crystal & symmetry & case & method & remark & ΔHf [eV/atom] & experiment \\
\hline
Co3Ag2 & P3m1, #156 & - & HSE06 & doubtful: it includes the strain energy of another functional's geometry & 0.12 & - \\
Sr8BiSb2AsBr4 & Pm, #6 & - & HSE06 & - & -1.63 & - \\
ZrSe2Br2 & P-1, #2 & ultrathin sheet, 1L & LDA & doubtful: it includes the strain energy of another functional's geometry & -1.27 & - \\
CdZn4S2Se3 & R3m & - & HSE06 & - & -0.87 & - \\
Ag4TeSe2S3 & C2/m, #12 & - & BEEF-vdW & doubtful: it includes the strain energy of another functional's geometry & 0.01 & - \\
Au3Al2 & R-3m, #166 & - & r2SCAN+D4 & - & -0.25 & - \\
Y3Sc2InN6 & C2/m, #12 & - & r²SCAN & - & -1.64 & - \\
HfTi2MoN4 & P2/m, #10 & - & SOGGA & - & -1.55 & - \\
Hf2GeN & P63/mmc, #194 & - & BEEF-vdW & doubtful: it includes the strain energy of another functional's geometry & -1.05 & - \\
Cu5NiSe8 & F-43m, #216 & - & PET-OMat-S (machine-learned potential) & - & -0.07 & - \\
Sr4Pt2Pd & R-3m & - & r²SCAN & - & -0.72 & - \\
CaPd3Au2 & P6/mmm, #191 & - & r²SCAN & - & -0.49 & - \\
Ag2TlInS4 & I-4 & - & PET-MAD-S 1.6 (machine-learned potential) & - & -0.42 & - \\
CaAu2Al & P63/mmc, #194 & - & r²SCAN & - & -0.71 & - \\
CsLiZrF6 & P312, #149 & - & PBEsol & - & -3.43 & - \\
Ga2SnI6 & R3, #146 & ultrathin sheet, 1L & rVV10 & - & -0.74 & - \\
In2Ga2Se3Te & Pm, #6 & - & rev-vdW-DF2 & - & -0.44 & - \\
orthorhombic plumbous chloride & - & - & r²SCAN & - & -1.37 & formation enthalpy -359.1 kJ/mol (C23, 298 K) \\
Hg2Zn3Te5 & R3m, #160 & - & LDA & doubtful: it includes the strain energy of another functional's geometry & -0.14 & - \\
Cd5S3Te2 & R3m, #160 & - & r2SCAN+SOC & doubtful: it includes the strain energy of another functional's geometry & -0.67 & - \\
NaO2 & Pa-3 & - & MACE-MPA-0 (machine-learned potential) & - & -0.98 & NaO2 (Fm-3m): formation enthalpy -260.2 kJ/mol (298 K) \\
Nb2Co2GaAs & I-42d, #122 & - & MACE-MPA-0 (machine-learned potential) & - & -0.35 & - \\
Mn2Fe2Pd5PtNi6 & Fmmm, #69 & - & PBEsol & - & -0.11 & - \\
Cd2Si2Sb3As & C2, #5 & - & HSE06 & - & -0.04 & - \\
Cs2PbZn2S4 & C2/m & - & SG4 & doubtful: it includes the strain energy of another functional's geometry & -0.84 & - \\
RbPdF6 & R-3m, #166 & - & r²SCAN & - & -1.78 & - \\
Ta3Mo2Fe & P4/mmm, #123 & - & TM & doubtful: it includes the strain energy of another functional's geometry & -0.15 & - \\
BiGaO3 & Pcca, #54 & - & mBEEF & doubtful: it includes the strain energy of another functional's geometry & -1.69 & - \\
Ta5W2CN6 & P3m1 & - & MACE-MPA-0 (machine-learned potential) & - & -0.70 & - \\
V8Ru & I4/mmm, #139 & - & r²SCAN & - & -0.18 & - \\
Hf3Nb3CoSb2 & P-62m, #189 & - & r²SCAN & - & -0.33 & - \\
Ta2VN3 & R32 & - & r²SCAN & - & -1.32 & - \\